Simulation summary

At the DFT (r2SCAN) level, NiCrO4 [Cmcm, no. 63] shows a modulus of elasticity in shear of 57 GPa and a Young's modulus of 140 GPa.
At the DFT (r2SCAN) level, NbFe2P2 [Pnma, no. 62] shows a modulus of elasticity in shear of 115 GPa and a Young's modulus of 294 GPa.
At the DFT (r2SCAN) level, VAl [Cmmm, no. 65] shows a modulus of elasticity in shear of 82 GPa and a Young's modulus of 199 GPa.
According to DFT (r2SCAN), baddeleyite-type NbON has a modulus of elasticity in shear of 124 GPa and a Young's modulus of 321 GPa.